crystal	space group	system	method	strain energy per atom [meV atom⁻¹]	⟨σ∥⟩ (tension positive) [GPa]
Nb2TaTi2N5	C2/m	+1% biaxial strain in the (010) plane	SevenNet-l3i5 (machine-learned potential)	2.517	3.928
NbTaK2O6	Pm	-2.25% biaxial strain in the (001) plane	PET-MAD-S 1.6 (machine-learned potential)	9.875	-5.788